First-principles data

1. bare Cu(111) versus amorphous Al2O3 with 7.2 OH per nm², initial uptake of tetrakis(tert-butoxo)hafnium with no inhibitor, precursor at 10 Pa: transition-state theory on rev-vdW-DF2//r2SCAN+rVV10 (no better than guessing on published processes) (remark: this method missed its lab check on sticking probabilities; first steps on ideal surfaces, not a film's selectivity; one patch of a glass that a learned potential made; the slab has a lower form; this approach missed its lab check on selectivity; uptake on Al2O3 is rough) log10 of the uptake rate on Cu(111) over that on Al2O3 (150 °C) -5.1